{"formula": "GdIrGe", "sg": "Pnma, orthorhombic", "xc": "DFT (r2SCAN)", "rms Fermi velocity [10⁵ m/s]": 3.05, "intraband plasma frequency for a-axis polarisation [eV]": 2.16, "plasma frequency ωp along b [eV]": 2.08, "plasma energy along the c direction [eV]": 2.59}
{"formula": "CeCu4Al2", "sg": "I4/mmm, tetragonal", "xc": "DFT (r2SCAN)", "rms Fermi velocity [10⁵ m/s]": 2.91, "intraband plasma frequency for a-axis polarisation [eV]": 2.93, "plasma frequency ωp along b [eV]": 2.93, "plasma energy along the c direction [eV]": 3.07}
{"formula": "Mn5Co6Ge", "sg": "Immm, orthorhombic", "xc": "DFT (r2SCAN)", "rms Fermi velocity [10⁵ m/s]": 2.42, "intraband plasma frequency for a-axis polarisation [eV]": 2.88, "plasma frequency ωp along b [eV]": 2.70, "plasma energy along the c direction [eV]": 2.50}
{"formula": "Ni3Ga", "sg": "Pm-3m", "xc": "DFT (r2SCAN)", "rms Fermi velocity [10⁵ m/s]": 4.01, "intraband plasma frequency for a-axis polarisation [eV]": 4.35, "plasma frequency ωp along b [eV]": 4.35, "plasma energy along the c direction [eV]": 4.35}